Computed values

the (110) CoMnV₂ surface (space group P4/mmm) (8.1-Å-thick slab) was studied in DFT-PBEsol, where its average nearest-neighbor distance equals 2.381 Å, its slab thickness d between the centres of the outermost atoms equals 6.141 Å and its shortest interatomic distance equals 2.302 Å. The (001) surface of rutile WO2 (space group P42/mnm) (6.7 Å film) was studied in DFT-PBEsol, where its average nearest-neighbor distance equals 1.929 Å, its slab thickness d between the centres of the outermost atoms equals 5.164 Å and its shortest interatomic distance equals 1.900 Å.